Task: estimate the DFT-r2SCAN result for interstitial indium (In_i) diffusion in titanium boride TiB2 (P6/mmm) (remark: not checked against measurements).
Answer: Em in the (001) plane 3.56 eV, upper limit on the migration energy for diffusion in all three dimensions 3.91 eV, true interstitial energy above the ground-state configuration on a host lattice site 3.25 eV and migration barrier for purely interstitial diffusion, without occupying a host lattice site 0.31 eV

Q: What does PBE0-D3(BJ) on r²SCAN+rVV10 geometries give for the reaction Si-Si + NH3 → Si-NH2 + H-Si of one molecule with one Si-Si bond in Si40O70 model of amorphous SiOₓ with x = 1.75 (3-bond average, typical sites) (remark: barely checked against measurements; the glass is a bond-switching model; probably about 0.2 eV too low, to judge by coupled cluster on molecules; many such bonds gave no path; at some sites the search may have missed a lower form; at some sites it includes the molecule's move from another atom, where it may react more easily)?
A: The barrier height from the molecule's lowest-energy configuration adjacent to the bond is 3.03 eV.

Task: estimate the RPBE//r²SCAN+rVV10 result for the reaction H2O → OH* + H* (dissociative adsorption) on bare β-Ga2O3(010) (A = 1.37 nm² per surface cell) (remark: not checked against measurements).
Answer: adsorption energy before reaction, E(adsorbed) − E(separated) -1.03 eV, reaction energy from separated reactants to product -1.13 eV and E(product, best site found) − E(separated reactants) -1.87 eV

Task: estimate the TASK on r²SCAN geometries result for InAlP2 in the P-4m2 structure with 3.12% substitution of In by Mg (3.4×10²⁰ cm⁻³) (ordered alloy phase, periodic dopants in the neutral charge state, undoped r2SCAN lattice vectors, spin-orbit effects omitted) (remark: not checked against measurements).
Answer: depth of the Fermi level below the VBM (pristine host, same hole density, compensating jellium) 0.155 eV